Simulation summary

According to DFT (r2SCAN), Hf$_2$Tc$_3$Ir (P6$_3$/mmc) has a formation energy of -0.56 eV/atom.
At the r2SCAN+rVV10 level, CaTe$_3$ (Im$\bar{3}$m) shows a magnetic moment of 0.00 μB/atom.
According to strained cells' stresses (r2SCAN), CuSiPS (Pca2$_1$) (temperature: 300, bands: hse06, carriers: holes, doping: 19) has a longitudinal modulus, as AMSET was given it of 162 GPa.
At the r2SCAN+rVV10 level, K2Pd3Te4 (Fmmm) shows a calculated band gap of 0.23 eV.
At the r2SCAN, of the electrons alone, at long wavelengths level, ordered Na$_{0.5}$Li$_{0.5}$BF$_4$ (Pmma) shows a refractive index of 1.321 and a birefringence of 0.002.
At the DFT (r2SCAN) level, ScAl$_3$O$_6$ (C222) shows a magnetic moment of 0.00 μB/atom.
At the r2SCAN+rVV10 level, ordered Hg$_{0.25}$Zn$_{0.75}$O (P2$_1$) shows a density of 7.50 g/cm³ and a cohesive energy of 3.46 eV/atom.
At the DFT (r2SCAN) level, ordered LiCd$_{0.5}$Zn$_{0.5}$P (R3m) shows a magnetic moment of 0.00 μB/atom.
According to DFT (r2SCAN), Li$_2$PdGe (F$\bar{4}$3m) has a formation energy of -0.55 eV/atom.
According to DFT (PBEsol), PbBeGeO$_4$ (I$\bar{4}$) has a static dielectric constant of 26.7.
At the r2SCAN, from the Fermi surface level, VW$_2$B$_4$ (Immm) shows a mean plasma frequency of 5.78 eV.
According to DFT (r2SCAN), TaCuGeSi (P4/nmm) has a density of 9.90 g/cm³, an energy above competing phases of 61 meV/atom, a cohesive energy of 5.36 eV/atom and a states at Fermi level of 0.24 per eV per atom.
According to DFT (r2SCAN), NaAuSe (I4/mmm) has an electronic permittivity of 4.48.
At the DFT (r2SCAN) level, NaSrAs (P$\bar{6}$2m) shows an electronic permittivity of 7.30, a lowest optical vibration at Γ of 89 cm⁻¹, a highest vibration at Γ, with the longitudinal shift of 217 cm⁻¹ and a mean frequency of the polar vibrations of 119 cm⁻¹.
According to r2SCAN, from the Fermi surface, CaYSi$_2$ (Amm2) has a mean plasma frequency of 3.22 eV.
According to DFT (PBEsol), KPd$_3$Pb$_2$ (P6mm) has a magnetic moment of 0.00 μB/atom.